With DFT-r2SCAN, we obtain for orthorhombic calcium difluoride (CaF₂) (Pnma) a theoretical density of 3.52 g/cm^3, a signed distance to the hull of all other phases (positive above) of 35 meV per atom and an E_coh of 5.49 eV/atom. In experiments on CaF2 (Fm-3m), the density is 3.179 g/cm³ (single crystal, 298 K) and the cohesive energy is 1548 kJ/mol. Calculations on monoclinic Y₈MnSc₁₈N₂₇ (C2/m) with r2SCANh yield a theoretical density of 4.90 g/cm^3 and a signed distance to the hull of all other phases (positive above) of 65 meV per atom. Calculations on orthorhombic HfZr₄N₆ (Cmcm) with DFT-r2SCAN yield a theoretical density of 7.77 g/cm^3, a signed distance to the hull of all other phases (positive above) of 39 meV per atom, an E_coh of 7.10 eV/atom and an electronic DOS g(E_F) of 0.24 per eV per atom. Calculations on orthorhombic Ca₂NbO₄ (Pbam) with r2SCAN+rVV10 yield a theoretical density of 4.42 g/cm^3, a signed distance to the hull of all other phases (positive above) of 74 meV per atom and an E_coh of 6.37 eV/atom.